Computed values

CdAs2 (space group I4122, #98) (-0.8% uniaxial strain along [001]) was studied in hybrid DFT (HSE06), where its volume per atom equals 25 Å³/atom.

BaSrPtBr (space group P21/m) was studied in r2SCAN+SOC, where its volume per atom equals 33 Å³/atom.

Within r2SCAN+D4, In2Al3N2Sb3 (space group R3m) is found to have a volume per atom of 23 Å³/atom.

Within HSE12s, Cu2HgSnSe2Te2 (space group Fmm2) is found to have a volume per atom of 28 Å³/atom.

Pt7Ni2 (space group P-31m, #162) (at 2.5 GPa) was studied in HSEsol, where its volume per atom equals 14 Å³/atom.

Within rigid-ion Morse (force field), ordered Ge0.5Si0.5O2 (space group Cmmm, #65) (at 6 GPa) is found to have a volume per atom of 9 Å³/atom.

ordered NbW0.5Mo0.5 (space group P4/mmm, #123) was studied in MACE-MPA-0 (machine-learned potential), where its volume per atom equals 17 Å³/atom.

ZrNiCuSi2 (space group I-4m2, #119) (+1.2% uniaxial strain along [100]) was studied in SOGGA, where its volume per atom equals 14 Å³/atom.

CsErS2 (space group R-3m) (+2.4% biaxial strain in the (0001) plane) was studied in DFT (r2SCAN), where its volume per atom equals 30 Å³/atom.

YTaAs (space group I4/mmm) (+1.5% biaxial strain in the (001) plane) was studied in hybrid DFT (HSE06), where its volume per atom equals 21 Å³/atom.

B4N2PAs (space group R3m) was studied in GFN1-xTB (tight binding), where its volume per atom equals 9 Å³/atom.

ScCu2Zn (space group Fm-3m) was studied in PET-OMAD-S (machine-learned potential), where its volume per atom equals 14 Å³/atom.

Within HSE06+D3(BJ), As2Se2IBr (space group Pm, #6) is found to have a volume per atom of 27 Å³/atom.

Within DFT (r2SCAN), SbGa2Al2N5 (space group R3m, #160) is found to have a volume per atom of 12 Å³/atom.

Within r2SCAN+rVV10, BaMn2Bi2 (space group I4/mmm, #139) (at 0.5 GPa) is found to have a volume per atom of 29 Å³/atom.

V5Cr (space group Cmmm, #65) was studied in HSE12s (remark: doubtful: it relaxed to a cell whose proportions differ from the given one's by over 8%), where its volume per atom equals 13 Å³/atom.